Simulation summary

| compound | symmetry | functional | density of states within about 0.2 eV of the Fermi level [states/eV per atom] | spin polarisation near the Fermi level [%] | shear modulus (Hill average) [GPa] | Young's modulus (Hill average) [GPa] | elastic constant C11 [GPa] | elastic constant C12 [GPa] |
|---|---|---|---|---|---|---|---|---|
| SrMnGa | #129 | PBEsol | 0.790 | 10.22 | 22.75 | 55.68 | 82.45 | -4.14 |